{"formula": "gas-phase dissociation Hf(SiMe3)(OMe)3 → Hf(OMe)3 + SiMe3", "xc": "B2GP-PLYP-D3(BJ)//ωB97X-D3(BJ)", "remark": "not checked against measurements", "BDE(0 K) [eV]": 2.87}
{"formula": "cleavage of the VCl3–CF3 bond in gas-phase V(CF3)Cl3", "xc": "ωB97M-V//ωB97X-D3(BJ)", "remark": "not checked against measurements", "BDE(0 K) [eV]": 1.50}
{"formula": "gas-phase dissociation InMe3(NH3) → InMe2(NH3) + CH3", "xc": "r2SCAN-D4//ωB97X-D3(BJ)", "remark": "not checked against measurements", "BDE(0 K) [eV]": 2.54}
{"formula": "the gas-phase dissociation GeHCl2 → GeHCl + Cl", "xc": "ωB97M-V//ωB97X-D3(BJ)", "remark": "not checked against measurements", "BDE(0 K) [eV]": 2.53}
{"formula": "gas-phase dissociation BaMe2 → BaMe + CH3", "xc": "ωB97M-V//ωB97X-D3(BJ)", "remark": "not checked against measurements", "BDE(0 K) [eV]": 2.15}
{"formula": "gas-phase dissociation TiCl2(NMe2)2 → TiCl(NMe2)2 + Cl", "xc": "B2GP-PLYP-D3(BJ)//ωB97X-D3(BJ)", "remark": "not checked against measurements", "BDE(0 K) [eV]": 4.76}
{"formula": "gas-phase dissociation SnMe2I → SnMeI + CH3", "xc": "PBE0-D3(BJ)//ωB97X-D3(BJ)", "remark": "not checked against measurements", "BDE(0 K) [eV]": 1.42}
{"formula": "cleavage of the Hf(NCO)–NCO bond in gas-phase Hf(NCO)2", "xc": "r2SCAN-D4//ωB97X-D3(BJ)", "remark": "not checked against measurements", "BDE(0 K) [eV]": 5.40}
{"formula": "gas-phase bond fission of PtCl2(CO) yielding PtCl(CO) + Cl", "xc": "r2SCAN-D4//ωB97X-D3(BJ)", "remark": "not checked against measurements", "BDE(0 K) [eV]": 2.80}
{"formula": "gas-phase dissociation BMe(OH2) → BMe + H2O", "xc": "CCSD(T)//ωB97X-D3(BJ)", "remark": "not checked against measurements", "BDE(0 K) [eV]": 0.16}
{"formula": "cleavage of the GaCl2–H2O bond in gas-phase GaCl2(OH2)", "xc": "r2SCAN-D4//ωB97X-D3(BJ)", "remark": "not checked against measurements", "BDE(0 K) [eV]": 0.63}
{"formula": "splitting of GeH(g) into atomic germanium and atomic hydrogen", "xc": "PBE0-D3(BJ)//ωB97X-D3(BJ)", "remark": "not checked against measurements; an atom's spin-orbit lowering may be too small", "BDE(0 K) [eV]": 2.73}
{"formula": "gas-phase dissociation SnCl2(NEt2) → SnCl(NEt2) + Cl", "xc": "ωB97M-V//ωB97X-D3(BJ)", "remark": "not checked against measurements", "BDE(0 K) [eV]": 2.27}
{"formula": "gas-phase dissociation TiCp(OH)2 → TiCp(OH) + OH", "xc": "r2SCAN-D4//ωB97X-D3(BJ)", "remark": "not checked against measurements", "BDE(0 K) [eV]": 4.90}
{"formula": "the gas-phase dissociation ScH2(NH2) → ScH(NH2) + H", "xc": "PBE0-D3(BJ)//ωB97X-D3(BJ)", "remark": "not checked against measurements", "BDE(0 K) [eV]": 2.98}
{"formula": "gas-phase bond fission of MoF5(NCO) yielding MoF4(NCO) + F", "xc": "PBE0-D3(BJ)//ωB97X-D3(BJ)", "remark": "not checked against measurements", "BDE(0 K) [eV]": 3.51}
{"formula": "cleavage of the W(CO)5–N2 bond in gas-phase W(CO)5(N2)", "xc": "PBE0-D3(BJ)//ωB97X-D3(BJ)", "remark": "not checked against measurements", "BDE(0 K) [eV]": 1.07}
{"formula": "gas-phase bond fission of LuH2 yielding LuH + H", "xc": "r2SCAN-D4//ωB97X-D3(BJ)", "remark": "not checked against measurements", "BDE(0 K) [eV]": 2.59}
{"formula": "cleavage of the In(O2CH)2–O2CH bond in gas-phase In(O2CH)3", "xc": "PBE0-D3(BJ)//ωB97X-D3(BJ)", "remark": "not checked against measurements", "BDE(0 K) [eV]": 3.92}
{"formula": "the gas-phase dissociation [GaBr3]2 → GaBr3 + GaBr3", "xc": "r2SCAN-D4//ωB97X-D3(BJ)", "remark": "not checked against measurements", "BDE(0 K) [eV]": 0.92}
{"formula": "the gas-phase dissociation SiCpMe → SiMe + Cp", "xc": "ωB97M-V//ωB97X-D3(BJ)", "remark": "not checked against measurements", "BDE(0 K) [eV]": 3.06}
{"formula": "gas-phase dissociation Ru(PhEt)(C4H6) → Ru(C4H6) + PhEt", "case": "PhEt: ethylbenzene, ligand: butadiene", "xc": "B2GP-PLYP-D3(BJ)//ωB97X-D3(BJ)", "remark": "not checked against measurements", "BDE(0 K) [eV]": 3.56}
{"formula": "cleavage of the Hf(SH)3–SH bond in gas-phase Hf(SH)4", "xc": "B2GP-PLYP-D3(BJ)//ωB97X-D3(BJ)", "remark": "not checked against measurements", "BDE(0 K) [eV]": 4.22}
{"formula": "the gas-phase dissociation PtBr2 → PtBr + Br", "xc": "B2GP-PLYP-D3(BJ)//ωB97X-D3(BJ)", "remark": "not checked against measurements", "BDE(0 K) [eV]": 3.06}